Computed values

crystal	space group	system	lab value	functional	result
L21 Ru₂FeSn	-	-	saturation moment per atom 0.825 μB (Heusler, 77 K, in a field of 7 kOe)	r2SCAN	magnetization M 1.1 Bohr magnetons per atom
monoclinic ZnSn₂Sb₂	#5	-	-	r2SCAN+rVV10	magnetization M 0.0 Bohr magnetons per atom
orthorhombic MgNiAl₅	#59	-	-	r2SCAN	calculated band gap Eg 0.0 eV
fluorite-type lanthanum dihydride	-	-	density 5.14 g/cm³ (fcc)	r2SCAN	mass density 5.15 g/cc; energy relative to the most stable decomposition products -17 meV/atom; cohesive energy 3.60 eV atom⁻¹; DOS(EF) 0.30 per eV per atom
orthorhombic HfOsB₂	#62	-	-	r2SCAN	elastic shear modulus 136 GPa; modulus of elasticity in tension 349 GPa
trigonal Ag₂SnTe₃	#164	-	-	r2SCAN+rVV10	formation energy -0.1 eV atom⁻¹
tetragonal NaBaB₁₁C	#99	-	-	r2SCAN+rVV10	formation energy -0.3 eV atom⁻¹
orthorhombic CaCu₂MnTc₄O₁₂	#71	-	-	r2SCAN+U+rVV10	energy gain ΔE of the lowest spin order identified, collinear or noncollinear, vs. the candidate's own order 9.8 meV per magnetic atom; frozen-geometry noncollinear (NCL) energy gain 6.3 meV per magnetic atom; ∠(Si, Sj) for the closest spins that are neither parallel nor antiparallel 113 degrees; energy lowering from the most stable collinear to a non-collinear spin structure 9.8 meV per magnetic atom; stabilisation energy of non-coplanar magnetic order with respect to the lowest-energy planar or collinear order 0.0 meV per magnetic atom; stabilisation of the most favourable collinear or non-collinear magnetic structure with respect to FM 199 meV per magnetic atom
BiIn3Te6	P-1	-	-	r2SCAN	magnetization M 0.0 Bohr magnetons per atom
GeSi2N4	Fd-3m	-	-	r2SCAN	B0 293 GPa
monoclinic RuXeF₇	#14	-	density 3.78 g/cm³ (298 K)	r2SCAN+rVV10	mass density 4.14 g/cc; energy relative to the most stable decomposition products 6 meV/atom; cohesive energy 2.97 eV atom⁻¹
monoclinic Ru(SCN)₂	#12	-	-	r2SCAN+rVV10	mass density 3.39 g/cc; energy relative to the most stable decomposition products 446 meV/atom; cohesive energy 5.28 eV atom⁻¹
monoclinic CsCr₃H₁₀	#12	-	-	r2SCAN	largest atomic magnetic moment 2.08 μ_B; magnetization 0.00 T; min(E_non-FM) − EFM -119 meV per magnetic atom
cubic YMnNi₄	#216	double counting: fixed, bands: r2scan, kelvin: 600	-	r2SCAN+DMFT at 600 K with a fixed double counting	percentage of magnetic-ion-derived states at the poorer edge of the DMFT gap Eg, reported as 0 if Eg is zero or set by a wide band 0.00 %; average long-lived magnetic moment of the Mn atoms from DMFT 3.84 μ_B
monoclinic Ru₂OBr₂Cl₄	#12	-	-	r2SCAN+rVV10	magnetization M 0.0 Bohr magnetons per atom
cubic CsAgF₆	#225	-	-	r2SCAN	calculated band gap Eg 2.4 eV